Simulation summary

HfSSe, sheet, -0.8% uniaxial strain along a shortest lattice vector / LDA (remark: without LO-TO splitting) / ω_max(Γ): 315 1/cm
Fe4Co3Pt (space group P4/mmm) / RPBE (remark: doubtful: it includes the strain energy of another functional's geometry) / E_form: -0.1 eV per atom
orthorhombic WSnSe4 (space group No. 31) / rev-vdW-DF2 / cell volume per atom: 25 Å^3/atom
zinc-blende ZnO, (111) biaxial strain, ε = -1% / GGA-PBE / lowest zone-center optical phonon frequency (negative if imaginary): 369.7 1/cm
rhombohedral CdZrN2 (space group No. 166) / GGA-PBE / theoretical min. direct gap: 2.099 eV
orthorhombic ZnSnPAs (space group No. 25), [010] axis strained uniaxially by +0.5% / rev-vdW-DF2 / strain energy: 0.206 meV/atom / stress along the uniaxial loading direction (positive for tension): 0.455 GPa
ZrHfO4 (space group P-4m2) / GGA-PBEsol / crystal density: 8.380 g/cm³ / mean nearest-neighbour distance: 2.067 Å / a-axis lattice constant: 3.576 Å / lattice constant c: 5.172 Å / Hf-site bond length averaged over the 4 nearest neighbours: 2.065 Å
ReNbS2Te2, sheet / MACE-MPA-0 (machine-learned potential) / E_form: -0.4 eV per atom